First-principles data

Formula, System, Method, Remark, Segregation energy from a substitutional site in bulk Ru (negative if bound) [eV]
Co at the (11-24)[1-100] symmetric tilt grain boundary in hcp Ru, "substituting on the most open Ru site, one solute atom per 0.65 nm²", r²SCAN, this method missed its lab check, -0.20